First-principles data

Task: estimate the DFT-PBEsol result for rutile-phase TiO2 ((100) film at -3% biaxial strain, space group Pnnm, the ideal rutile cell's axes) (remark: the same calculation in r2SCAN+rVV10 missed its lab check; r2SCAN+rVV10 missed a lab check of how strain shifts anatase's soft mode; undoped rutile TiO2 comes out much too soft).
Answer: soft-mode frequency (E ∥ a) 107 1/cm, frequency of the soft mode polarized along b 147 1/cm, wavenumber of the soft transverse optical phonon polarised along c 150 1/cm, fractional soft-mode contribution to ε_ion along a 0.98, soft-mode fraction of the ionic dielectric constant along b 0.96 and fractional soft-mode contribution to ε_ion along c 1

Q: What does DFT (LDA) give for an anatase TiO2 supercell of 8 formula units with 1 Ti replaced by Ca and 1 O vacancy (lowest-energy ordering found, mechanically free, monoclinic Cm, ideal anatase axes chosen so that a ≤ b) (remark: the same calculation in r2SCAN+rVV10 missed its lab check; the anatase cell is probably only metastable; the cell is polar, so this may be a frozen ferroelectric's response)?
A: The soft-mode frequency (E ∥ a) is 148 1/cm, the frequency of the soft mode polarized along b is 140 1/cm, the wavenumber of the soft transverse optical phonon polarised along c is 365 1/cm, the fractional soft-mode contribution to ε_ion along a is 0.28, the soft-mode fraction of the ionic dielectric constant along b is 0.23 and the fractional soft-mode contribution to ε_ion along c is 0.31.